{"formula": "Ag2 Bi2 S6 U1", "sg": "C2/m", "xc": "r2SCAN+rVV10", "electron effective mass along [10−1] [m_0]": 1.8, "effective mass of electrons along the crystallographic b axis [m_0]": 2.7, "effective mass mn* for electrons 6° away from [101] [m_0]": 3.1}
{"formula": "ordered BaAgAs0.5P0.5", "sg": "P-6m2", "xc": "r2SCAN+rVV10", "mn* parallel to the (001) plane [m_0]": 0.43, "effective mass of electrons along the crystallographic c axis [m_0]": 1.2}